* chalcopyrite ZnGeSb2, gap: own, wavelength: 589, thickness: 500: r2SCAN with independent particles and r2SCANh's gap, where absorption reaches 1 per μm photon energy at which the absorption coefficient reaches 1 μm⁻¹ 0.72 eV
* V3Nb3O8 (P21/m, No. 11), gap: HSE06, wavelength: 1550, thickness: 500: r2SCAN+U with independent particles and HSE06's gap, where absorption reaches 1 per μm (remark: by direct transitions alone, 0.23 eV above the indirect gap) photon energy at which the absorption coefficient reaches 1 μm⁻¹ 1.57 eV
* Al3In2As5 (Imm2, No. 44), gap: own, wavelength: 1550, thickness: 500: r2SCAN with independent particles and r2SCANh's gap, where absorption reaches 1 per μm photon energy at which the absorption coefficient reaches 1 μm⁻¹ 2.07 eV
* GeAsH (P3m1): r2SCAN+rVV10 with independent particles and HSE06's gap, where absorption reaches 1 per μm (remark: by direct transitions alone, 0.28 eV above the indirect gap) photon energy at which the absorption coefficient reaches 1 μm⁻¹ 2.51 eV